clean AlN(0001)-2×2 with Al adatoms, reaction N2H4(g) → NH2* + NH2* (dissociative adsorption; NH2 goes to the Al adatom and NH2 to the Al rest atom) at an adatom and the nearest rest atom (bare Al and bare Al), 1.00 nm² cell / r2SCAN+rVV10 (remark: this method missed its lab check on barriers) / energy of the transition state above the separated reactants -1.43 eV / activation energy of the reverse reaction 3.61 eV
orthorhombic C1 N4 Si2 (space group Aea2), Nb atom occupying a Si lattice site (Nb(Si)) / DD-RSH-CAM (remark: a further charge may be stable; this method missed its lab check) / most positive stable charge state 1 e
aqueous conversion of [Ru(C6H4O2)2(OH)(H2O)]²⁻ (octahedral, doublet, ligand bound by 4 phenolic O) to [Ru(C6H4O2)2(OH)(H2O)2]²⁻ (octahedral, doublet, ligand bound by 3 phenolic O), balanced by liquid water; ligand, in any protonation state: catecholate / r2SCAN-D4/SMD//B3LYP-D4 with no outer waters (remark: not checked against measurements) / standard Gibbs energy change at 25 °C 34.1 kJ mol⁻¹
bare Ir(111), ordered monolayer of the sulfonic acid C6H6O3S (R-SO3H → RSO3* + ½ H2, R = phenyl), 4.49 molecules per nm², 2 per cell / optB88-vdW on rev-vdW-DF2 geometries (remark: not checked against measurements; noisy by about 0.05 eV) / WF of the uncoated surface 5.77 eV
N_O defect near the interface of SiO2 with the polar faces of Al0.25Ga0.75N, 5.6 Å deep in a-SiO2 beyond interface no. 1 (metal-polar Al0.25Ga0.75N(0001)), site bound to 2 Si / HISS (remark: one site in one model; the same calculation in HSE06 missed its lab check) / effective U for charge state 0 2.19 eV
rupture of the Si–N linkage of Si(NH2)(OH)2-NHSiH3, a molecular model of silicon nitride, by F⁻ together with NH4⁺ in aqueous medium, 3 additional explicit water molecules, 1 M preassociated etchant, associative pathway / r2SCAN-D4/SMD//B3LYP-D4 (remark: this method missed its lab check) / free energy of the product complex with respect to the isolated reactants at 25 °C -47.5 kJ mol⁻¹
amorphous La2Si2O7 with one added Mo atom, defect charge 0, energetically preferred site of each cell, arithmetic mean over cells / r2SCAN meta-GGA (remark: this method missed its lab check; a learned potential made the glass) / NN distance around Mo 2.05 angstrom
gaseous Co(CO)2(NO)(NMe3), name: dicarbonyl(nitrosyl)(trimethylamine)cobalt / binary-encounter-Bethe (BEB) theory on Hartree-Fock orbitals with an ωB97M-V threshold (remark: not checked against measurements; its ionization threshold is unsure; spin-contaminated) / total electron ionization cross section at 8 eV 0.223 Å² / total electron ionization cross section at 10 eV 0.747 Å² / total electron ionization cross section at 12 eV 1.22 Å² / total electron ionization cross section at 15 eV 2.14 Å² / total electron ionization cross section at 20 eV 5.11 Å² / total electron ionization cross section at 30 eV 11.3 Å²
polar orthorhombic HfO2 (space group Pca21), Si-Ti pair (Si(Hf)–Ti(Hf)), charge -3, spin 3/2, about C1 symmetry, nucleus: Ti with 7 O at 2.19 to 2.40 Å, part of the defect and with the most spin / DD-PBE0 on HSE06 geometries (remark: a state with opposed spins is lower; the ground state is unsure; the electron may be partly the host's own) / Voronoi spin population of the atom 1.658 electrons
reaction Ru(acac)2(CO)2* → Ru(acac)2(CO)* + CO* on Ru(10-15) precovered with 5.9 CO per nm², 1.69 nm² cell, acac: acetylacetonate / harmonic transition-state theory on optB88-vdW//rev-vdW-DF2 (remark: the same calculation in rev-vdW-DF2 missed its lab check on clean surfaces' barriers; any barrier to entering the layer is left out; may be too fast, as any rise to the separated fragments isn't counted) / log10 γ (reaction probability per gas-phase collision with the surface, no blocking by the layer, 300 °C) 0.0
HfO2 (polar orthorhombic Pca2₁) doped with Ca on 6.25% of the cation sublattice and charge-balanced by vacancies on 3.12% of O sites, (001)-oriented film at +2% epitaxial strain, biaxial, one Hf30Ca2O62 special quasirandom structure, uniform switching in which polar layers become spacers and vice versa / r2SCAN+rVV10 / average anion displacement relative to the cations 0.462 angstrom / path-averaged Z* per anion -1.87 e
cubic BN (F-43m) with Si/(Si+B) = 1.56% (1.3×10²¹ cm⁻³), periodic charge-neutral doping, pristine r2SCAN lattice constants, SOC not included / HSE06 on r2SCAN geometries (remark: this method missed its lab check) / rigid-band electron optical effective mass of the undoped host at equal carrier density 0.407 mₑ / unscreened ħω_p (undoped host, rigid bands, same electron concentration) 2.12 eV